Calculated properties

Calculations on a surface Hf atom (bonded to 5 O and N, and to O of the adsorbate; 1.2 Å below the adsorbate-free surface's top heavy atom; one of 2 alike) beside reacted HCOOH (split into CHO2 (on Hf) and H (on N)) on aminated m-HfO2(001) (3.8 μ-NH2 nm⁻², 3.8 μ-OH nm⁻²) (at a coverage of 0.95/nm²) with PBEsol ΔSCF on r²SCAN+rVV10 geometries (remark: its lab check passed, but had no case like this; the surface is metastable, as it has a lower form; other products may be lower; less sure for a transition metal in a compound) yield a core-level Hf 4f7/2 binding-energy shift (relative to the substrate's own line) of -0.01 eV.